Simulation summary

With ωB97M-V//ωB97X-D3(BJ), we obtain for gaseous CF3OCF=CF2 (name: perfluoro(methyl vinyl ether)) a F 2p share of the extra electron's orbital in the relaxed anion of 11 % and a O 2p share of the extra electron's orbital in the relaxed anion of 4 %.